Computed values

triclinic MgZnSe2 in P1 was studied in PET-MAD-S 1.6 (machine-learned potential), where its relative energy E_rel (reference: Pmc21 ordering) equals 2.648 meV per atom. Within AM05, triclinic In2AsSb in P1 (remark: doubtful: it includes the strain energy of another functional's geometry) is found to have a relative energy E_rel (reference: Pmc21 ordering) of 7.395 meV per atom.